Computed values

| Compound | Space group | System | Method | Calculated band gap [eV] |
|---|---|---|---|---|
| tetragonal AuGaSe2(101) surface | No. 121 | 10.3 Å film | DFT-PBEsol | 1.65 |
| rhombohedral MgHf2C(11-20) surface | No. 166 | 8.1 Å film | TM | 0.00 |
| orthorhombic PbZn2CdSSe3 | No. 25 | - | DFT (r2SCAN) | 1.21 |
| tetragonal AgSbH4F2 | No. 139 | - | hybrid DFT (HSE06) | 0.00 |
| tetragonal RhAg3Zn4(110) surface | No. 123 | 8.6 Å film | hybrid DFT (HSE06) | 0.00 |
| tetragonal YScCu2O2Se2 | No. 99 | - | RS-DDH | 2.03 |
| Mn3Rh | - | slab model of the (111) surface, about 8 Å thick, with Ir for the outermost Mn | PBEsol+DMFT | 0.00 |
| orthorhombic Rb2TeSe2(110) surface | No. 36 | 6.3 Å film | DFT (LDA) | 1.46 |
| monoclinic BaSr3Pd4Te4 | No. 5 | - | PBE0 | 1.41 |
| orthorhombic Ti2TaRu3(010) surface | No. 65 | 19.5 Å film | WC | 0.00 |
| tetragonal AuAlS2(101) surface | No. 84 | 8.3 Å film | hybrid DFT (HSE06) | 3.66 |
| LaSc5Zn4 | - | (101) film, about 10 Å thick (on the ordered crystal's own axes), with Hf for the outermost Sc | DFT-PBEsol | 0.00 |